Simulation summary

Crystal	Space group	Theory	Remark	Energy relative to the Pnma phase [meV atom⁻¹]
SnSrO3	Imma	r²SCAN	doubtful: it includes the strain energy of another functional's geometry	3.25